Computed values

skutterudite Rh₂Ge₃Se₃, iodine-on-selenium substitution (ISe), on the 18f position with (x, y, z) = (0.02, 0.19, 0.33) / HSE / transition level ε(+/0) measured from the VBM: 0.93 eV / transition level ε(+/0) measured down from the CBM: 0.04 eV